First-principles data

orthorhombic HfZrCu (Cmcm)
functional: r2SCAN meta-GGA
bare plasma frequency ωpl: 3.52 eV
root-mean-square Fermi velocity: 4.28 ×10⁵ m/s
resistivity–mean free path product (ρλ): 18.5 ×10⁻¹⁶ Ω m²
minimum unscreened plasma frequency: 3.14 eV
max. plasma freq.: 3.90 eV
ρ × λ (best axis): 15.0 ×10⁻¹⁶ Ω m²

orthorhombic AgCuSn2Se4 (Fmm2)
functional: r2SCAN+rVV10
bare plasma frequency ωpl: 2.97 eV
root-mean-square Fermi velocity: 6.71 ×10⁵ m/s
resistivity–mean free path product (ρλ): 43.8 ×10⁻¹⁶ Ω m²
minimum unscreened plasma frequency: 1.28 eV
max. plasma freq.: 4.74 eV
ρ × λ (best axis): 20.6 ×10⁻¹⁶ Ω m²

rhombohedral AgAl (R-3m)
functional: r2SCAN meta-GGA
bare plasma frequency ωpl: 7.47 eV
root-mean-square Fermi velocity: 11.5 ×10⁵ m/s
resistivity–mean free path product (ρλ): 10.7 ×10⁻¹⁶ Ω m²
minimum unscreened plasma frequency: 7.27 eV
max. plasma freq.: 7.56 eV
ρ × λ (best axis): 10.5 ×10⁻¹⁶ Ω m²

PdPt4Cu (P4/mmm)
functional: r2SCAN meta-GGA
bare plasma frequency ωpl: 6.46 eV
root-mean-square Fermi velocity: 4.02 ×10⁵ m/s
resistivity–mean free path product (ρλ): 6.01 ×10⁻¹⁶ Ω m²
minimum unscreened plasma frequency: 5.64 eV
max. plasma freq.: 6.84 eV
ρ × λ (best axis): 5.33 ×10⁻¹⁶ Ω m²

orthorhombic La5BiSb4 (Immm)
functional: r2SCAN+rVV10
bare plasma frequency ωpl: 1.00 eV
root-mean-square Fermi velocity: 4.21 ×10⁵ m/s
resistivity–mean free path product (ρλ): 217 ×10⁻¹⁶ Ω m²
minimum unscreened plasma frequency: 0.99 eV
max. plasma freq.: 1.00 eV
ρ × λ (best axis): 214 ×10⁻¹⁶ Ω m²

hexagonal AcIr3Ge2 (P6/mmm)
functional: r2SCAN meta-GGA
bare plasma frequency ωpl: 4.67 eV
root-mean-square Fermi velocity: 8.04 ×10⁵ m/s
resistivity–mean free path product (ρλ): 19.6 ×10⁻¹⁶ Ω m²
minimum unscreened plasma frequency: 2.92 eV
max. plasma freq.: 6.96 eV
ρ × λ (best axis): 9.72 ×10⁻¹⁶ Ω m²

trigonal YAl2Si2 (P-3m1)
functional: r2SCAN meta-GGA
bare plasma frequency ωpl: 4.78 eV
root-mean-square Fermi velocity: 7.66 ×10⁵ m/s
resistivity–mean free path product (ρλ): 17.6 ×10⁻¹⁶ Ω m²
minimum unscreened plasma frequency: 1.68 eV
max. plasma freq.: 5.73 eV
ρ × λ (best axis): 12.4 ×10⁻¹⁶ Ω m²

Ba8IrPt2Ag (P2/m)
functional: r2SCAN meta-GGA
bare plasma frequency ωpl: 1.59 eV
root-mean-square Fermi velocity: 3.54 ×10⁵ m/s
resistivity–mean free path product (ρλ): 72.2 ×10⁻¹⁶ Ω m²
minimum unscreened plasma frequency: 1.49 eV
max. plasma freq.: 1.67 eV
ρ × λ (best axis): 63.5 ×10⁻¹⁶ Ω m²